Within WC, CuLi3Cl4 (space group R3m, No. 160) is found to have a lowest ω_opt(Γ) (< 0 if imaginary) of 23.71 cm⁻¹.